Calculated properties

Q: What does HSE06 hybrid DFT give for the mercury zinc cadmium selenide HgZnCdSe3 (space group Cc) (+2% uniaxial strain along [010], other dimensions held)?
A: The computed band gap is 1.03 eV.